Relaxed structures from a DFT study of an O vacancy near the interface of SiO2 on 4H-SiC(1-100)

They can include metastable forms and reference structures, such as a clean host or a free molecule. Learned potentials proposed many of the starting structures, and made any amorphous part.

A periodic cell (C80H4O68Si112, charge +2), relaxed in r2SCAN:
264
Lattice="12.3112 0 0 0 10.0772 0 -0.1149 0.7693 25.09" pbc="T T T"
Si 7.623 5.143 0.149
C 4.622 7.195 0.148
Si 4.533 5.28 0.167
C 7.796 7.054 0.154
C 1.491 7.188 0.236
H 3.041 10.039 0.168
Si 10.745 5.123 0.328
Si 1.485 5.297 0.307
C 10.739 7.021 0.338
C 6.083 4.582 1.046
Si 6.097 2.695 1.132
Si 3.032 2.79 1.126
C 9.153 4.543 1.121
Si 3.06 7.775 1.133
Si 6.159 7.79 1.071
Si 9.183 2.696 1.221
Si 12.297 2.657 1.151
C 12.302 4.547 1.169
C 3.041 4.685 1.187
Si 9.212 7.793 1.218
Si 12.291 7.783 1.188
C 3.048 9.641 1.193
C 6.177 9.663 1.153
C 9.197 9.664 1.171
C 12.234 9.651 1.186
Si 1.501 0.207 2.039
Si 4.594 0.215 2.021
C 1.529 2.099 2.031
C 4.557 2.11 2.007
Si 7.664 0.203 2.092
Si 10.728 0.201 2.096
C 7.635 2.094 2.068
C 10.744 2.091 2.069
Si 6.113 5.224 2.868
Si 9.177 5.217 2.906
Si 12.278 5.21 2.942
Si 3.045 5.261 2.945
C 3.055 7.149 2.917
C 6.154 7.125 2.853
C 9.204 7.116 2.938
C 12.278 7.111 2.937
Si 1.51 2.717 3.813
Si 4.572 2.72 3.797
Si 7.65 2.715 3.83
Si 10.737 2.713 3.832
C 1.508 4.607 3.837
C 4.589 4.611 3.802
C 7.644 4.605 3.801
C 10.723 4.602 3.812
Si 10.746 7.749 3.844
Si 1.512 7.761 3.826
Si 4.6 7.766 3.789
Si 7.658 7.752 3.825
C 1.499 9.646 3.817
C 7.67 9.634 3.846
C 4.598 9.651 3.802
C 10.733 9.633 3.851
Si 3.046 0.197 4.699
Si 6.121 0.2 4.714
Si 9.201 0.195 4.741
Si 12.277 0.197 4.724
C 3.043 2.091 4.697
C 6.111 2.092 4.696
C 9.197 2.091 4.72
C 12.278 2.092 4.708
Si 1.498 5.237 5.611
Si 4.587 5.238 5.579
Si 7.653 5.237 5.588
Si 10.726 5.236 5.593
C 1.504 7.131 5.604
C 4.597 7.134 5.57
C 7.664 7.128 5.594
C 10.736 7.126 5.608
Si 3.037 2.716 6.468
Si 6.118 2.716 6.465
Si 9.2 2.717 6.495
Si 12.267 2.717 6.481
C 3.05 4.606 6.485
C 6.115 4.604 6.471
C 9.197 4.606 6.487
C 12.258 4.606 6.492
Si 3.054 7.754 6.482
Si 6.125 7.758 6.484
Si 9.201 7.756 6.503
Si 12.271 7.754 6.504
C 3.043 9.642 6.476
C 6.127 9.644 6.484
C 9.206 9.643 6.509
C 12.273 9.64 6.496
C 4.581 2.09 7.334
C 1.491 2.088 7.35
C 7.655 2.092 7.363
C 10.741 2.098 7.397
Si 1.499 10.273 7.375
Si 4.58 10.272 7.363
Si 7.663 10.277 7.384
Si 10.743 10.276 7.404
Si 6.113 5.238 8.243
Si 3.049 5.235 8.271
Si 9.198 5.241 8.271
Si 12.247 5.238 8.273
C 3.056 7.128 8.264
C 6.136 7.129 8.253
C 9.202 7.132 8.279
C 12.26 7.128 8.283
Si 1.475 2.705 9.117
Si 4.578 2.72 9.087
Si 7.65 2.72 9.134
C 1.482 4.593 9.12
C 7.649 4.607 9.113
Si 1.503 7.755 9.143
C 4.587 9.627 9.129
Si 10.739 2.724 9.184
C 4.598 4.609 9.176
C 10.719 4.615 9.223
Si 4.608 7.744 9.157
Si 7.665 7.763 9.166
Si 10.724 7.756 9.199
C 1.493 9.639 9.151
C 7.67 9.648 9.156
C 10.747 9.644 9.183
C 3.038 2.056 9.918
C 6.093 2.083 9.976
C 9.186 2.09 10.031
Si 3.047 10.239 10.016
Si 6.114 10.277 10.012
C -0.027 2.098 10.097
Si -0.031 10.272 10.092
Si 9.208 10.283 10.062
Si 1.476 5.24 10.873
Si 7.636 5.257 10.857
C 1.506 7.135 10.903
C 7.667 7.15 10.949
Si 4.624 5.236 11.005
Si 10.719 5.268 11.042
C 4.646 7.13 10.952
C 10.709 7.155 11.015
Si 3.008 2.72 11.612
Si 6.032 2.696 11.727
C 3.005 4.598 11.732
Si 9.202 2.696 11.798
C 9.106 4.572 11.807
Si 3.075 7.716 11.781
Si -0.022 7.763 11.823
C 3.061 9.592 11.798
C 6.118 9.7 11.783
Si -0.035 2.755 11.899
C -0.024 4.639 11.905
C 6.197 4.561 11.864
Si 6.156 7.82 11.854
Si 9.167 7.825 11.893
C -0.025 9.628 11.89
C 9.213 9.703 11.85
C 4.472 2.138 12.629
C 1.582 2.052 12.655
C 7.584 2.124 12.655
C 10.723 2.09 12.721
Si 1.552 10.22 12.716
Si 4.568 10.308 12.685
Si 7.639 10.332 12.698
Si 10.757 10.292 12.811
O 8.686 4.948 13.174
O 3.161 6.949 13.237
O 0.033 7.088 13.316
Si 2.735 5.372 13.444
Si 7.13 4.463 13.528
O 6.373 7.503 13.473
O 8.967 7.563 13.517
Si 0.347 5.49 13.582
H 10.68 2.495 13.742
O 2.017 2.598 13.941
O 7.318 2.842 13.886
H 4.605 9.842 14.084
Si 3.667 2.854 14.159
O 1.742 9.703 14.235
O 7.606 9.721 14.207
O 3.738 4.487 14.399
Si 7.649 8.09 14.353
O 10.838 9.827 14.375
O 11.733 5.035 14.825
O 6.516 5.106 14.829
O 4.156 2.127 15.484
Si 1.778 8.961 15.677
O 2.799 7.685 15.761
O 7.651 7.789 15.934
Si 11.209 9.396 15.905
O 0.248 8.487 15.954
O 11.133 3.086 16.448
Si 11.478 4.667 16.383
Si 6.136 5.128 16.401
O 5.103 6.367 16.552
O 9.961 8.671 16.595
O 2.306 10.066 16.749
O 11.569 0.594 16.812
Si 3.99 7.478 16.87
Si 4.245 2.817 16.951
O 5.558 3.732 16.979
O 10.222 5.444 17.024
O 7.539 5.21 17.139
O 4.633 8.976 17.114
O 3.036 3.86 17.181
O 0.549 4.924 17.213
Si 8.52 8.322 17.237
Si 11.774 2.014 17.479
O 1.014 2.394 17.744
Si 3.607 10.113 17.73
O 4.23 1.521 17.922
Si 1.607 3.897 17.907
Si 8.881 5.494 17.946
O 7.774 9.598 17.954
O 3.228 7.079 18.25
O 8.715 7.092 18.312
O 11.086 2.138 18.929
O 8.948 4.336 19.1
O 3.18 9.579 19.202
O 1.856 4.302 19.441
Si 8.025 10.192 19.475
Si 3.321 8.003 19.58
O 9.601 9.778 19.598
O 7.903 1.775 19.74
O 4.807 7.769 20.168
Si 8.585 3.23 20.267
O 11.691 8.13 20.347
Si 11.299 2.146 20.534
O 2.085 7.604 20.518
O 7.023 9.313 20.465
Si 10.685 9.365 20.716
Si 1.211 4.317 20.913
O 11.551 10.699 21.041
O 9.909 2.764 21.083
O 0.202 3.064 21.059
O 0.395 5.717 21.096
Si 0.604 7.325 21.085
Si 6.116 8.07 21.054
O 6.946 6.68 21.228
O 7.798 4.173 21.379
O 9.682 8.98 21.93
O 2.45 4.115 21.97
Si 7.802 5.623 22.118
O 9.245 6.409 22.338
O 5.527 8.346 22.538
O 0.58 7.897 22.596
Si 9.369 7.878 23.016
O 2.941 8.943 23.108
Si 2.755 4.499 23.498
Si 1.408 8.794 23.631
Si 4.483 8.931 23.595
O 7.318 5.448 23.68
O 0.78 10.311 23.687
O 4.955 10.5 23.739
O 4.103 5.416 23.757
O 7.645 0.895 23.852
O 10.498 0.874 23.883
O 1.469 5.421 23.908
O 8.016 8.252 23.909
H 10.695 5.485 24.006
O 10.601 8.15 24.064
Si 11.989 1.05 24.549
Si 6.168 1.124 24.54
Si 9.071 1.215 24.58
O 2.868 3.258 24.58
O 5.962 2.732 24.744
O -0.093 2.667 24.762
O 9.076 2.833 24.808

A periodic cell (C80H4O68Si112, charge +1, net moment 1 μB), relaxed in r2SCAN:
264
Lattice="12.3112 0 0 0 10.0772 0 -0.1149 0.7693 25.09" pbc="T T T"
Si 7.626 5.167 0.181
Si 4.537 5.282 0.179
C 7.76 7.072 0.201
C 1.493 7.181 0.244
C 4.607 7.194 0.155
H 3.039 10.032 0.176
Si 10.752 5.146 0.346
Si 1.486 5.291 0.315
C 10.743 7.038 0.374
Si 6.098 2.695 1.139
Si 3.034 2.784 1.134
C 9.154 4.544 1.126
C 6.08 4.579 1.056
Si 3.059 7.765 1.13
Si 6.163 7.776 1.052
Si 9.185 2.7 1.223
Si 12.297 2.652 1.154
C 12.302 4.537 1.172
C 3.043 4.678 1.189
Si 9.212 7.761 1.195
Si 12.282 7.762 1.183
C 3.045 9.633 1.2
C 12.234 9.64 1.192
C 6.167 9.659 1.16
C 9.191 9.656 1.177
Si 1.498 0.197 2.038
Si 4.595 0.206 2.024
C 1.529 2.089 2.032
C 4.557 2.105 2.015
Si 7.664 0.193 2.087
Si 10.722 0.188 2.091
C 7.634 2.089 2.07
C 10.743 2.083 2.069
Si 6.111 5.221 2.874
Si 9.177 5.215 2.91
Si 12.282 5.203 2.942
Si 3.051 5.254 2.948
C 3.055 7.142 2.921
C 6.145 7.121 2.854
C 9.202 7.112 2.948
C 12.283 7.104 2.944
Si 1.511 2.709 3.81
Si 4.573 2.714 3.804
Si 7.65 2.71 3.827
Si 10.738 2.706 3.828
C 1.514 4.598 3.831
C 4.591 4.605 3.818
C 7.641 4.598 3.803
C 10.723 4.594 3.813
Si 7.658 7.74 3.808
Si 10.742 7.735 3.831
Si 1.512 7.751 3.818
Si 4.602 7.756 3.784
C 1.497 9.638 3.821
C 4.594 9.644 3.81
C 7.664 9.628 3.848
C 10.731 9.624 3.852
Si 3.043 0.187 4.695
Si 6.123 0.191 4.71
Si 9.198 0.186 4.73
Si 12.275 0.187 4.715
C 3.041 2.083 4.699
C 6.114 2.086 4.703
C 9.197 2.083 4.718
C 12.277 2.083 4.706
Si 1.506 5.229 5.593
Si 4.592 5.232 5.595
Si 7.651 5.231 5.581
Si 10.728 5.229 5.588
C 1.506 7.124 5.604
C 4.593 7.128 5.582
C 7.655 7.122 5.589
C 10.735 7.119 5.609
Si 3.033 2.708 6.463
Si 6.125 2.71 6.469
Si 9.2 2.71 6.487
Si 12.268 2.708 6.473
C 3.046 4.599 6.491
C 6.129 4.598 6.499
C 9.186 4.599 6.481
C 12.274 4.597 6.466
Si 3.048 7.746 6.479
Si 6.127 7.749 6.478
Si 9.192 7.748 6.482
Si 12.272 7.747 6.489
C 3.037 9.634 6.482
C 6.127 9.638 6.491
C 9.201 9.636 6.506
C 12.27 9.633 6.495
C 4.579 2.081 7.324
C 1.486 2.081 7.355
C 7.665 2.092 7.376
C 10.738 2.085 7.394
Si 1.493 10.263 7.37
Si 4.579 10.263 7.35
Si 7.667 10.271 7.38
Si 10.739 10.269 7.389
Si -0.036 5.23 8.226
Si 3.037 5.227 8.267
Si 6.138 5.232 8.276
Si 9.189 5.235 8.252
C 3.043 7.12 8.277
C 6.132 7.123 8.262
C 9.188 7.126 8.263
C 12.259 7.123 8.276
Si 1.468 2.7 9.116
Si 4.575 2.705 9.065
Si 7.672 2.725 9.145
C 1.479 4.592 9.15
C 10.745 4.592 9.092
Si 4.601 7.74 9.142
C 4.581 9.62 9.126
Si 10.739 2.704 9.175
C 4.59 4.595 9.156
C 7.678 4.613 9.215
Si 1.488 7.741 9.154
Si 7.662 7.75 9.163
Si 10.708 7.765 9.157
C 1.482 9.626 9.158
C 7.675 9.64 9.161
C 10.736 9.651 9.181
C 3.035 2.042 9.903
C 6.098 2.071 9.938
Si 3.038 10.221 10.001
Si 6.117 10.261 9.99
C -0.028 2.086 10.107
C 9.186 2.11 10.081
Si -0.039 10.261 10.088
Si 9.203 10.294 10.072
Si 10.741 5.24 10.81
Si 1.441 5.235 10.929
Si 4.597 5.238 10.93
C 1.474 7.119 10.95
C 4.626 7.123 10.941
C 10.673 7.148 10.944
Si 7.693 5.267 11.023
C 7.651 7.151 10.967
Si 3.011 2.686 11.588
Si 6.054 2.657 11.66
C 3.009 4.571 11.733
C 9.315 4.621 11.835
Si 3.058 7.695 11.771
Si 12.222 7.74 11.818
Si 6.143 7.814 11.844
C 3.038 9.562 11.796
C 6.127 9.683 11.766
Si 9.204 2.738 11.878
Si -0.048 2.75 11.907
C 6.116 4.565 11.86
C 12.219 4.627 11.857
Si 9.144 7.831 11.882
C -0.04 9.616 11.907
C 9.197 9.716 11.869
C 4.501 2.037 12.546
C 1.594 2.074 12.649
Si 4.57 10.234 12.631
C 7.542 2.183 12.676
Si 1.545 10.226 12.711
Si 7.616 10.358 12.712
C 10.73 2.086 12.755
Si 10.745 10.293 12.814
O 9.831 5.12 13.133
O 3.207 6.9 13.243
O 12.013 7.004 13.287
Si 3.013 5.295 13.445
Si 11.466 5.451 13.38
O 6.309 7.509 13.482
O 8.895 7.548 13.509
Si 6.192 4.334 13.681
H 10.717 2.455 13.791
O 2.138 2.641 13.935
O 7.117 2.961 13.874
H 4.6 9.817 14.049
Si 3.792 2.652 14.083
O 4.386 4.299 14.111
O 1.738 9.747 14.247
O 7.56 9.722 14.215
Si 7.598 8.088 14.359
O 10.811 9.826 14.382
O 11.722 5.02 14.898
O 6.633 5.214 14.923
O 4.201 2.072 15.493
Si 1.76 9.003 15.686
O 2.804 7.75 15.751
O 0.238 8.505 15.947
Si 11.191 9.403 15.906
O 7.627 7.807 15.953
Si 11.408 4.664 16.438
O 11.068 3.085 16.503
Si 6.123 5.212 16.477
O 5.06 6.428 16.544
O 9.95 8.667 16.593
O 11.547 0.599 16.815
O 2.271 10.1 16.777
Si 4.195 2.85 16.93
O 5.486 3.794 16.935
Si 3.969 7.558 16.881
O 2.95 3.876 17.044
O 10.137 5.454 17.032
O 4.614 9.054 17.127
O 0.464 4.929 17.289
O 7.439 5.259 17.34
Si 8.51 8.348 17.254
Si 11.741 2.008 17.508
O 0.985 2.398 17.742
Si 3.571 10.167 17.761
O 4.158 1.596 17.947
Si 1.573 3.903 17.895
Si 8.855 5.53 18.03
O 7.785 9.634 17.971
O 3.206 7.146 18.248
O 8.719 7.138 18.349
O 11.072 2.116 18.961
O 8.982 4.359 19.158
O 3.177 9.626 19.234
O 1.924 4.274 19.418
Si 8.045 10.206 19.509
Si 3.332 8.043 19.601
O 9.619 9.784 19.613
O 7.93 1.792 19.779
O 4.833 7.797 20.132
Si 8.607 3.248 20.326
O 11.703 8.135 20.358
O 2.102 7.626 20.526
O 7.034 9.323 20.479
Si 11.315 2.142 20.566
Si 10.689 9.361 20.75
Si 1.256 4.314 20.895
O 0.241 3.063 21.026
O 0.435 5.714 21.042
O 9.94 2.781 21.126
Si 0.619 7.326 21.091
Si 6.123 8.076 21.07
O 11.562 10.697 21.067
O 6.941 6.679 21.232
O 7.809 4.189 21.418
O 9.673 8.981 21.94
O 2.476 4.122 21.967
Si 7.81 5.651 22.157
O 9.247 6.432 22.348
O 5.488 8.343 22.526
O 0.604 7.87 22.599
Si 9.373 7.899 23.069
O 2.93 8.956 23.113
Si 2.765 4.499 23.51
Si 4.469 8.928 23.613
O 7.314 5.467 23.706
Si 1.401 8.783 23.65
O 0.763 10.297 23.685
O 4.957 10.495 23.739
O 4.111 5.415 23.762
O 7.64 0.901 23.857
O 10.49 0.874 23.887
O 1.473 5.413 23.91
O 7.993 8.245 23.899
H 10.693 5.497 24.027
O 10.647 8.138 24.049
Si 11.98 1.036 24.561
Si 6.165 1.12 24.553
Si 9.065 1.208 24.596
O 2.873 3.252 24.582
O 5.954 2.729 24.75
O -0.091 2.655 24.765
O 9.074 2.83 24.812

A periodic cell (C80H4O68Si112, charge +2), relaxed in r2SCAN:
264
Lattice="12.3112 0 0 0 10.0772 0 -0.1149 0.7693 25.09" pbc="T T T"
Si 7.627 5.167 0.175
Si 4.54 5.285 0.173
C 7.759 7.073 0.2
C 1.499 7.188 0.244
C 4.61 7.197 0.151
H 3.047 10.037 0.172
Si 10.757 5.151 0.339
Si 1.491 5.299 0.315
C 10.744 7.043 0.366
Si 6.165 7.779 1.046
Si 6.102 2.698 1.133
Si 3.039 2.788 1.135
C 9.159 4.548 1.121
C 6.083 4.582 1.054
Si 3.064 7.771 1.124
Si 9.19 2.704 1.217
Si 12.303 2.659 1.151
C -0.004 4.543 1.171
C 3.049 4.683 1.189
Si 9.215 7.765 1.188
Si 12.285 7.768 1.173
C 3.051 9.639 1.197
C 12.24 9.646 1.188
C 6.171 9.662 1.156
C 9.196 9.66 1.172
Si 1.504 0.203 2.03
Si 4.601 0.211 2.017
C 1.535 2.094 2.031
C 4.563 2.109 2.016
Si 7.669 0.197 2.079
Si 10.727 0.193 2.083
C 7.639 2.093 2.066
C 10.748 2.088 2.066
Si 6.117 5.225 2.867
Si 9.183 5.22 2.902
Si 12.288 5.209 2.936
Si 3.059 5.26 2.943
C 3.062 7.147 2.919
C 6.149 7.125 2.852
C 9.207 7.116 2.945
C 12.289 7.11 2.939
Si 1.52 2.714 3.805
Si 4.581 2.719 3.799
Si 7.655 2.714 3.82
Si 10.745 2.711 3.821
C 1.523 4.604 3.829
C 4.598 4.61 3.817
C 7.647 4.602 3.799
C 10.73 4.598 3.809
Si 7.663 7.745 3.799
Si 10.748 7.74 3.821
Si 1.519 7.757 3.809
Si 4.609 7.762 3.777
C 1.506 9.643 3.817
C 4.601 9.649 3.808
C 7.67 9.632 3.844
C 10.737 9.629 3.849
Si 3.052 0.193 4.688
Si 6.129 0.197 4.703
Si 9.204 0.19 4.72
Si 12.283 0.192 4.704
C 3.05 2.089 4.702
C 6.12 2.091 4.703
C 9.201 2.087 4.714
C 12.287 2.087 4.7
Si 1.518 5.235 5.585
Si 4.601 5.238 5.587
Si 7.659 5.236 5.57
Si 10.737 5.234 5.576
C 1.516 7.129 5.601
C 4.601 7.133 5.58
C 7.661 7.127 5.588
C 10.743 7.124 5.604
Si -0.029 2.712 6.459
Si 3.045 2.714 6.461
Si 6.132 2.715 6.463
Si 9.207 2.713 6.476
C -0.026 4.601 6.458
C 3.059 4.605 6.494
C 6.137 4.604 6.496
C 9.195 4.602 6.472
Si -0.03 7.753 6.475
Si 3.058 7.753 6.47
Si 6.133 7.755 6.47
Si 9.199 7.754 6.47
C -0.029 9.638 6.49
C 3.048 9.64 6.482
C 6.134 9.643 6.49
C 9.208 9.64 6.502
C 4.59 2.088 7.336
Si 4.589 10.269 7.347
C 1.5 2.087 7.357
C 7.668 2.097 7.376
C 10.752 2.087 7.373
Si 1.504 10.27 7.361
Si 7.673 10.275 7.372
Si 10.75 10.271 7.373
Si -0.024 5.235 8.209
Si 9.206 5.24 8.232
Si 3.048 5.236 8.262
Si 6.152 5.241 8.261
C 3.054 7.127 8.279
C 6.137 7.129 8.266
C 9.194 7.13 8.257
C 12.269 7.127 8.267
Si 1.482 2.703 9.113
Si 4.59 2.708 9.074
Si 7.682 2.723 9.138
Si 10.759 2.703 9.139
C 1.491 4.598 9.146
C 10.759 4.593 9.079
Si 1.493 7.753 9.136
Si 4.607 7.751 9.138
Si 10.718 7.766 9.142
C 4.592 9.629 9.134
C 4.611 4.601 9.166
C 7.692 4.614 9.2
Si 7.67 7.76 9.15
C 1.497 9.634 9.157
C 7.679 9.648 9.162
C 10.75 9.648 9.169
C 3.052 2.054 9.923
C 6.107 2.083 9.973
C 9.213 2.102 10.035
Si 3.05 10.234 10
Si 6.126 10.271 9.998
C -0.02 2.086 10.089
Si -0.031 10.261 10.078
Si 9.221 10.287 10.052
Si 10.757 5.241 10.79
Si 1.43 5.255 10.903
Si 4.634 5.259 10.915
C 1.475 7.135 10.937
C 10.678 7.142 10.932
Si 7.734 5.285 10.973
C 4.626 7.136 10.972
C 7.653 7.162 10.961
Si 3.018 2.672 11.616
Si 6.052 2.647 11.707
C 3.014 4.576 11.704
Si 3.038 7.742 11.749
Si 9.254 2.714 11.801
C 9.329 4.607 11.813
Si 12.217 7.741 11.81
C 3.057 9.596 11.808
C 6.127 9.718 11.787
Si -0.043 2.739 11.879
C 6.161 4.564 11.876
C 12.23 4.624 11.85
Si 6.153 7.841 11.852
Si 9.158 7.829 11.87
C -0.036 9.608 11.899
C 9.218 9.705 11.854
C 1.574 2.058 12.641
C 7.626 2.165 12.622
C 4.489 2.129 12.662
C 10.741 2.078 12.732
Si 1.539 10.216 12.712
Si 4.575 10.285 12.689
Si 7.658 10.349 12.698
Si 10.759 10.284 12.815
O 9.826 5.096 13.124
Si 3.17 5.358 13.283
O 3.076 6.932 13.266
O 12.015 6.994 13.275
Si 11.466 5.443 13.375
O 6.327 7.508 13.483
O 8.9 7.537 13.496
Si 6.689 4.362 13.587
H 10.707 2.468 13.759
O 7.486 2.985 13.859
O 2.006 2.599 13.953
H 4.61 9.828 14.093
Si 3.635 2.761 14.192
O 1.748 9.717 14.239
O 7.592 9.736 14.207
O 3.763 4.45 14.434
Si 7.618 8.105 14.357
O 10.816 9.821 14.381
O 11.74 5.008 14.884
O 6.364 5.121 14.892
O 4.177 2.133 15.536
Si 1.766 8.982 15.691
O 2.815 7.725 15.761
O 7.622 7.799 15.934
O 0.239 8.492 15.939
Si 11.189 9.389 15.913
Si 11.437 4.648 16.436
O 11.086 3.07 16.49
Si 6.083 5.157 16.523
O 5.08 6.408 16.63
O 9.945 8.64 16.584
O 11.54 0.582 16.825
O 2.278 10.085 16.771
Si 3.957 7.528 16.922
Si 4.192 2.831 17.015
O 10.187 5.45 17.046
O 5.502 3.759 17.069
O 7.538 5.2 17.118
O 2.972 3.87 17.155
Si 8.5 8.329 17.249
O 4.603 9.019 17.168
O 0.496 4.916 17.267
Si 11.741 1.995 17.514
O 0.987 2.382 17.75
Si 3.553 10.131 17.793
Si 1.563 3.889 17.941
O 4.16 1.548 17.985
Si 8.858 5.494 17.984
O 7.772 9.614 17.954
O 3.163 7.113 18.265
O 8.666 7.092 18.318
O 11.067 2.124 18.96
O 8.911 4.329 19.115
O 3.121 9.587 19.25
O 1.859 4.275 19.463
Si 8.022 10.186 19.498
Si 3.292 8.005 19.624
O 9.596 9.759 19.599
O 7.9 1.771 19.764
O 4.801 7.772 20.136
Si 8.568 3.23 20.311
O 11.672 8.114 20.371
O 2.068 7.574 20.546
O 7.005 9.302 20.455
Si 11.287 2.131 20.571
Si 10.661 9.346 20.748
Si 1.208 4.302 20.945
O 9.904 2.771 21.106
O 0.203 3.044 21.071
O 0.379 5.696 21.1
Si 0.581 7.306 21.119
Si 6.1 8.059 21.062
O 11.533 10.682 21.058
O 6.921 6.665 21.223
O 7.789 4.183 21.403
O 9.638 8.984 21.937
O 2.453 4.107 21.983
Si 7.795 5.643 22.15
O 9.23 6.43 22.342
O 5.481 8.338 22.52
O 0.584 7.881 22.614
Si 9.353 7.897 23.064
O 2.929 8.955 23.106
Si 2.765 4.497 23.516
Si 1.402 8.791 23.649
Si 4.468 8.93 23.607
O 7.308 5.462 23.703
O 0.772 10.308 23.683
O 4.96 10.495 23.735
O 4.113 5.412 23.761
O 7.644 0.905 23.852
O 10.497 0.881 23.882
O 1.477 5.418 23.914
O 7.975 8.245 23.897
H 10.701 5.499 24.02
O 10.627 8.142 24.042
Si 6.168 1.122 24.545
Si 11.986 1.046 24.555
Si 9.07 1.213 24.588
O 2.877 3.252 24.588
O 5.956 2.731 24.747
O -0.085 2.664 24.763
O 9.078 2.834 24.808
